{"formula": "Cu3S4", "sg": "Fd-3m", "xc": "LDA", "average DOS within approximately ±0.4 eV of the Fermi level [states/eV per atom]": 0.789}